Computed values

Formula; Symmetry; Case; Functional; Remark; Result; observed
SnBe₂GeP₄; I4̄, no. 82; point defect Sn_{Ge}, in the growth that favours it most; r2SCAN with HSE06 band edges; -; formation energy with Fermi level at valence band top (charge 0) 0.02 eV; -
ZnBiO₃; R3, no. 146; -; r2SCAN with HSE06 band edges; -; n type limit below conduction band 1.32 eV; -
K3Nd(PO4)2; P21/m; O vacancy, site 2e at 0.94 0.25 0.9, in the growth that favours it most; r2SCAN with HSE06 band edges; "further charges may be stable; The perfect crystal gains by a distortion that a defect or a carrier set off in another calculation, so it is probably unstable at 0 K, and these numbers are for the undistorted form"; "formation energy with Fermi level at valence band top (charge +2) -3.79 eV; formation energy with Fermi level at valence band top (charge +1) -1.94 eV; formation energy with Fermi level at valence band top (charge 0) 0.78 eV"; -
Al₆NaRb₂F₂₁; C2, no. 5; point defect Nd_{Na}; r2SCAN with HSE06 band edges; "further charges may be stable; By its imaginary polar vibration the perfect crystal would distort at 0 K, and these numbers are for the undistorted form"; emission width at 300 K (hole capture at charge +1) 0.77 eV; -
Ca₄SrSe₅; C2/m, no. 12; (010) slab, Ca4SrSe5-terminated, with Ca4SrSe5 beneath, from the bulk band edges; HSE06; -; ionization potential 5.27 eV; -
Ni₉ZnO₁₀; P1̄, no. 2; (110) slab, Ni₅O₅-terminated, with ZnNi₄O₅ beneath, from the bulk band edges; HSE06; -; ionization potential 5.73 eV; -
As₁.₉₁₇Ni₀.₀₈₃Se₃; P2₁/c, no. 14; random-alloy phase; r2SCAN+rVV10; -; mean sizes of spin moments in atomic spheres (Ni) 0.84 μB; -
B1 hafnium(IV) carbide; -; (100) slab, HfC-terminated, with HfC beneath; r2SCAN; -; work function 4.16 eV; work function 3.26 eV (single crystal, (100) face, emitter tip, from Fowler-Nordheim slope and energy distribution, field emission)